TaW3S8 in Cm, sheet, 2 layers; LDA; theoretical band gap 0.00 eV
ScInAl2N4 in R-3m, (11-20) surface, 6.2 Å film; rev-vdW-DF2; theoretical band gap 0.17 eV